[r2SCAN+rVV10] Ba3LaAg4 in #123: density of states within about 0.4 eV of the Fermi energy = 0.807 states/eV per atom
[hybrid DFT (HSE06)] MnGaAl in #38 (remark: doubtful): atomic volume = 18 Å^3/atom
[PET-OMat-S (machine-learned potential)] CoRh3Cu4Al8 in Imm2: bulk modulus B_0 = 148 GPa
[optPBE-vdW] Zr2CrN3 in #71, (0 1 0)-oriented surface, d_slab = 9.0 Å (remark: doubtful): spin polarization around the Fermi energy = -44.24 %
[DFT (PBEsol)] Ta4NbGe3 in #140: density of states within about 0.4 eV of the Fermi energy = 0.514 states/eV per atom, G_Hill = 108.0 GPa, polycrystalline Young's modulus (Hill) = 276.4 GPa, elastic constant C11 = 400.5 GPa, elastic constant C12 = 139.4 GPa, elastic constant C13 = 118.4 GPa
[PET-OMat-S (machine-learned potential)] Sc4InS2 in Cmcm, neutral In vacancy, 28-atom cell, from the pure elements: formation enthalpy = 2.1 eV
[DFT (PBEsol)] TiCr2Mn in #216, neutral Mn-on-Cr antisite defect (next to 4 Cr and 4 Mn), pure-element reservoirs, 32-atom supercell: formation enthalpy = -0.1 eV
[SG4] Mo3Cu4Al4 in #8, neutral Al-on-Mo antisite defect (site 3 of 3), pure-element reservoirs, 33-atom supercell (remark: doubtful: it includes the strain energy of another functional's geometry): formation enthalpy = -0.4 eV